According to LDA, Ga2Hg2S3Te [P3m1] (at 1 GPa) (remark: without LO-TO splitting) has a highest Γ-point phonon frequency of 258 cm^-1.

According to r²SCAN, BiNaFr2H2F4 [I4/mmm] has a ΔH_f of -1.86 eV/atom.

At the PET-OMat-S (machine-learned potential) level, MgZr2N [R-3m] shows a cell volume per atom of 18.1 A^3/atom.

According to CHGNet 0.3.0 (machine-learned potential), Sn2Ir2Cd [P-3m1] ((0001) plane strained biaxially by +1%) (remark: without LO-TO splitting) has a highest Γ-point phonon frequency of 109 cm^-1.

According to r²SCAN, AuK2Br2Cl2 [Cmmm] ((001) plane strained biaxially by -0.5%) has a cell volume per atom of 31.4 A^3/atom.

At the optB88-vdW+U level, Ga2NiS4 [C2/m] (uniaxially strained by -4.5% along [010]) shows a net spin moment of 0.00 μB/atom.

At the r²SCAN level, SnHg2SiP4 [I-4] shows an a of 5.781 angstrom, a c lattice constant of 11.12 angstrom, a mass per unit volume of 6.002 g/cc and an average nearest-neighbor distance ⟨d_NN⟩ of 2.370 angstrom.

At the r²SCAN level, Zn2SnCdTe4 [C2/m] shows a cell volume per atom of 26.5 A^3/atom.